Relaxed structures from a DFT study of Ta substituting for Si at the Σ5 (310)[001] symmetric tilt grain boundary in fluorite NiSi2

They can include metastable forms and reference structures, such as a clean host or a free molecule. Learned potentials proposed many of the starting structures, and made any amorphous part.

A slab (Ni56Si111Ta), relaxed in r2SCAN with the first 26 atoms held:
168
Lattice="5.3861 8.5162 0 -5.3861 8.5162 0 0 0 37.64" pbc="T T F"
Ni -0.23 6.217 18.13
Ni -0.23 14.733 18.13
Si -4.056 10.479 18.212
Si 1.33 10.479 18.212
Si -1.439 10.577 18.234
Si 3.947 10.577 18.234
Si -1.525 4.531 19.101
Si -1.525 13.046 19.101
Si 1.354 4.805 19.171
Ni -2.628 8.946 19.198
Ni 2.758 8.946 19.198
Si 1.354 13.321 19.171
Ni -4.043 7.02 19.839
Si -1.496 6.996 19.829
Ni 1.343 7.019 19.839
Si 3.89 6.996 19.829
Si 0.082 2.97 19.974
Si 0.082 11.487 19.974
Ni -2.606 5.163 21.07
Ni 2.78 5.162 21.07
Si -3.947 8.991 21.174
Si 1.439 8.991 21.174
Si -1.452 9.127 21.224
Si 3.934 9.127 21.224
Ni 0.034 2.175 22.011
Ni 0.034 10.691 22.011
Si 2.497 4.047 6.525
Si 2.491 12.691 6.692
Si 1.792 10.46 7.383
Si 0.753 2.841 7.502
Si -0.941 11.863 7.628
Si -0.953 4.492 8.014
Si 1.596 5.53 8.117
Si 0.792 13.455 8.111
Ni -0.26 9.809 8.164
Ni -0.041 0.888 8.312
Ta 1.319 7.984 8.594
Si -3.93 7.809 8.794
Si -1.506 7.976 8.834
Si 3.835 7.834 8.957
Ni -2.876 12.178 9.03
Ni 2.55 12.004 9.058
Ni -0.202 6.145 9.603
Si 3.906 10.329 9.79
Si -4.155 10.428 9.813
Si -1.541 10.497 9.82
Ni -0.005 14.78 9.809
Si 1.176 10.396 9.864
Si -1.466 4.462 10.585
Si 1.172 4.522 10.627
Si 1.217 12.991 10.614
Si -1.46 13.08 10.56
Ni -2.804 8.793 10.747
Ni 2.505 8.712 10.76
Si 1.137 7.014 11.348
Si -1.464 7.037 11.359
Si 3.945 7.048 11.436
Ni -0.123 2.781 11.531
Si -4.136 7.088 11.475
Ni -0.142 11.323 11.535
Ni -2.798 5.367 12.323
Ni 2.55 5.387 12.322
Si 3.891 9.612 12.33
Si -4.17 9.616 12.369
Si -1.471 9.638 12.364
Si 1.2 9.618 12.383
Ni -0.16 7.889 13.135
Si -1.502 12.198 13.143
Si -1.478 3.663 13.159
Si 1.232 3.664 13.161
Si 1.234 12.191 13.157
Ni -0.143 16.44 13.186
Si -1.497 6.237 14.021
Si 1.218 6.251 14.008
Si 3.874 6.252 14.012
Ni 2.57 10.501 14.049
Si 1.224 14.762 14.001
Ni -2.811 10.496 14.059
Ni -0.125 4.534 14.816
Si 1.197 8.788 14.849
Ni -0.136 13.062 14.8
Si -4.18 8.801 14.874
Si -1.468 8.781 14.864
Si 3.917 8.8 14.884
Si -1.456 2.853 15.703
Si 1.213 2.858 15.706
Ni -2.862 7.128 15.724
Ni 2.523 7.139 15.73
Si -1.451 11.376 15.699
Si 1.206 11.381 15.701
Si -1.499 5.405 16.485
Si 1.187 5.41 16.522
Ni -0.098 9.661 16.534
Si -1.501 13.929 16.483
Si 1.181 13.921 16.522
Ni -0.095 1.151 16.554
Ni -2.826 12.257 17.334
Ni 2.554 12.254 17.334
Si -1.474 7.993 17.39
Si 3.91 7.995 17.392
Si -4.135 7.937 17.597
Si 1.25 7.939 17.602
Si -4.003 6.657 22.082
Si 1.383 6.657 22.083
Si -1.302 6.674 22.176
Si 4.084 6.674 22.176
Si -1.335 3.991 22.71
Si 1.429 3.996 22.711
Si -1.336 12.507 22.71
Si 1.429 12.512 22.71
Ni -2.645 8.306 23.074
Ni 2.741 8.306 23.074
Ni 0.05 5.702 23.705
Si -4.003 10.02 23.746
Si 1.383 10.02 23.745
Ni 0.05 14.218 23.704
Si -1.296 10.024 23.768
Si 4.09 10.024 23.768
Si -4.013 7.399 24.64
Si 1.373 7.399 24.64
Ni -2.651 11.718 24.561
Ni 2.735 11.719 24.56
Si -1.278 7.412 24.668
Si 4.108 7.412 24.668
Ni 0.054 0.622 25.442
Si 1.382 4.848 25.398
Si -1.29 4.851 25.393
Ni 0.054 9.138 25.442
Si -1.29 13.367 25.392
Si 1.382 13.365 25.397
Si -1.313 2.312 26.279
Si 1.408 2.313 26.28
Ni -2.649 6.515 26.29
Ni 2.737 6.514 26.29
Si -1.313 10.829 26.28
Si 1.408 10.829 26.28
Ni 0.044 3.987 27.087
Si -3.963 8.263 27.103
Si -1.329 8.264 27.103
Si 1.423 8.263 27.103
Si 4.057 8.264 27.103
Ni 0.044 12.504 27.086
Ni -2.643 9.939 27.924
Ni 2.743 9.939 27.924
Si -1.293 5.667 27.983
Si 1.383 5.667 27.982
Si -1.293 14.184 27.983
Si 1.383 14.183 27.982
Ni 0.045 7.408 28.638
Ni 0.044 15.924 28.638
Si -1.333 3.154 28.884
Si 1.426 3.151 28.878
Si -1.333 11.67 28.884
Si 1.426 11.667 28.878
Ni -2.649 4.888 29.619
Ni 2.737 4.888 29.619
Si -3.997 9.031 29.714
Si -1.296 9.032 29.721
Si 1.389 9.031 29.714
Si 4.09 9.033 29.72
Ni 0.049 2.179 30.316
Ni 0.049 10.696 30.316
Si -1.156 6.485 30.468
Si 1.247 6.484 30.469
Si -1.157 15.002 30.468
Si 1.246 15 30.469
Ni -2.648 7.994 31.139
Ni 2.738 7.995 31.139

A slab (Ni56Si111Ta), relaxed in r2SCAN with the first 26 atoms held:
168
Lattice="5.3861 8.5162 0 -5.3861 8.5162 0 0 0 37.64" pbc="T T F"
Ni -0.23 6.217 18.13
Ni -0.23 14.733 18.13
Si -4.056 10.479 18.212
Si 1.33 10.479 18.212
Si -1.439 10.577 18.234
Si 3.947 10.577 18.234
Si -1.525 4.531 19.101
Si -1.525 13.046 19.101
Si 1.354 4.805 19.171
Ni -2.628 8.946 19.198
Ni 2.758 8.946 19.198
Si 1.354 13.321 19.171
Ni -4.043 7.02 19.839
Si -1.496 6.996 19.829
Ni 1.343 7.019 19.839
Si 3.89 6.996 19.829
Si 0.082 2.97 19.974
Si 0.082 11.487 19.974
Ni -2.606 5.163 21.07
Ni 2.78 5.162 21.07
Si -3.947 8.991 21.174
Si 1.439 8.991 21.174
Si -1.452 9.127 21.224
Si 3.934 9.127 21.224
Ni 0.034 2.175 22.011
Ni 0.034 10.691 22.011
Si 2.554 4.209 6.508
Si 2.553 12.725 6.508
Si 1.259 2.431 7.277
Si 1.259 10.947 7.276
Si -0.975 3.22 7.651
Si -0.975 11.736 7.65
Si 0.849 4.914 8.06
Si 0.85 13.43 8.06
Ni -0.115 0.995 8.221
Ni -0.115 9.511 8.221
Si -4.034 7.879 8.911
Si -1.599 7.871 8.908
Si 1.353 7.878 8.911
Si 3.787 7.871 8.908
Ni -2.833 12.038 9.003
Ni 2.552 12.038 9.004
Ni -0.075 6.219 9.738
Ni -0.076 14.735 9.739
Si -4.157 10.374 9.834
Si -1.478 10.365 9.805
Si 1.229 10.374 9.834
Si 3.908 10.366 9.805
Si -1.467 4.525 10.548
Si -1.468 13.041 10.548
Si 1.224 4.483 10.594
Si 1.224 12.999 10.594
Ni -2.824 8.768 10.791
Ni 2.562 8.768 10.791
Si -1.449 7.043 11.4
Si 3.937 7.043 11.4
Si -4.188 7.051 11.441
Si 1.198 7.051 11.441
Ni -0.122 2.787 11.505
Ni -0.122 11.303 11.505
Ni -2.82 5.379 12.316
Ni 2.566 5.379 12.317
Si -4.181 9.617 12.386
Si -1.467 9.634 12.374
Si 1.205 9.617 12.386
Si 3.919 9.634 12.374
Si -1.484 3.672 13.128
Si 1.234 3.669 13.149
Si -1.484 12.188 13.128
Si 1.234 12.185 13.149
Ni -0.151 7.904 13.173
Ni -0.152 16.42 13.173
Si -1.509 6.242 14.02
Si 1.221 6.242 14.004
Si 3.877 6.243 14.02
Si 1.222 14.758 14.003
Ni -2.816 10.507 14.057
Ni 2.57 10.507 14.057
Ni -0.133 4.534 14.8
Ni -0.133 13.05 14.799
Si -4.183 8.796 14.866
Si -1.473 8.793 14.881
Si 1.204 8.796 14.866
Si 3.912 8.793 14.881
Si -1.455 2.858 15.702
Si 1.208 2.863 15.706
Ni -2.866 7.132 15.728
Ni 2.52 7.132 15.729
Si -1.454 11.374 15.701
Si 1.208 11.38 15.706
Ni -0.098 1.148 16.544
Si -1.5 5.408 16.483
Si 1.181 5.404 16.519
Ni -0.098 9.664 16.544
Si -1.5 13.924 16.482
Si 1.181 13.921 16.518
Ni -2.83 12.257 17.335
Ni 2.555 12.258 17.336
Si -1.476 7.994 17.391
Si 3.911 7.993 17.391
Si -4.137 7.939 17.6
Si 1.25 7.939 17.601
Si -4.002 6.66 22.078
Si 1.379 6.652 22.088
Si -1.299 6.669 22.182
Si 4.082 6.676 22.176
Si -1.327 3.987 22.694
Si 1.427 3.996 22.703
Si -1.338 12.513 22.708
Si 1.439 12.518 22.711
Ni -2.647 8.306 23.073
Ni 2.738 8.308 23.069
Ni 0.048 5.685 23.721
Si -4.006 10.024 23.741
Si 1.382 10.013 23.749
Ni 0.055 14.236 23.712
Si -1.302 10.019 23.772
Si 4.101 10.019 23.76
Ni 2.767 11.72 24.548
Si -4.008 7.415 24.647
Si 1.369 7.397 24.632
Ni -2.668 11.732 24.555
Si -1.286 7.403 24.665
Si 4.109 7.437 24.666
Si -1.268 4.845 25.431
Si 1.378 4.86 25.445
Si -1.298 13.375 25.374
Si 1.408 13.362 25.372
Ni 0.059 0.643 25.451
Ni 0.036 9.107 25.453
Si -1.319 10.815 26.243
Si 1.406 10.815 26.225
Si -1.306 2.328 26.293
Si 1.407 2.337 26.291
Ni -2.644 6.522 26.308
Ni 2.74 6.55 26.286
Ni 0.064 12.474 27.022
Si -3.983 8.258 27.103
Si 1.353 8.261 27.147
Si 4.06 8.291 27.113
Ni 0.051 4.015 27.178
Si -1.287 8.233 27.172
Ni -2.622 9.905 27.906
Ni 2.687 9.948 27.896
Si -1.248 14.133 27.924
Si -1.37 5.721 27.995
Si 1.363 14.162 27.97
Si 1.564 5.859 28.064
Ni 0.036 15.878 28.638
Ni 0.014 7.394 28.831
Si -1.275 11.625 28.813
Si 1.529 2.976 28.922
Si -1.503 3.123 28.856
Si 1.37 11.678 28.862
Ni 2.846 4.772 29.597
Ni -2.726 4.906 29.644
Si 3.878 8.832 29.745
Si -4.09 9.02 29.677
Si 1.373 9.1 29.711
Si -1.358 9.089 29.795
Ta 0.177 4.868 29.888
Ni -0.128 2.118 30.212
Ni 2.104 7.048 30.227
Ni 0.034 10.731 30.34
Si -1.152 14.874 30.436
Si -4.129 6.537 30.535
Si -1.387 6.598 30.745
Ni -2.785 8.191 31.227
